DFT results

According to TASK, the (110) surface of Sr2CaMg3 (P4/mmm) (11.5 Å film) has a work function φ of 2.51 eV. At the GGA-PBEsol level, the (110) Y4RuPt3 surface (#123) (7.3 Å thick film) shows a work function φ of 3.55 eV. According to r²SCAN, the (010) PtPd5 surface (#12) (12.4 Å thick film) has a work function φ of 4.88 eV. According to r²SCAN, the (11-20) CoPd3Ni3 surface (#160) (6.5 Å thick film) has a work function φ of 4.47 eV. According to HISS, the (110) LiNbIrAl surface (#216) (8.6 Å thick film) has a work function φ of 3.70 eV. According to r²SCAN, the (101) surface of Ir2PdGa3 (P4/mmm) (5.6 Å film) has a work function φ of 4.35 eV. According to GGA-PBEsol, the (110) In8Sn3 surface (#12) (8.7 Å thick film) has a work function φ of 3.95 eV. According to r²SCAN, the (010) surface of TiRu3P2 (Pmc21) (13.6 Å film) has a work function φ of 3.98 eV. At the HSE level, the (001) surface of Ti2BN (Cmcm) (6.0 Å film) shows a work function φ of 3.42 eV. At the vdW-DF-cx level, the (10-10) MgAu2Ga surface (#194) (3.8 Å thick film) shows a work function φ of 4.12 eV. According to optB86b-vdW, a slab model of the (001) surface of VCuAl (approximately 8 Å thick, with Mn on the outermost Cu sites) has a work function φ of 3.97 eV. According to r2SCAN+D4, the (100) surface of MgCu2Zn4 (I4/mmm) (9.5 Å film) (remark: doubtful) has a work function φ of 4.07 eV.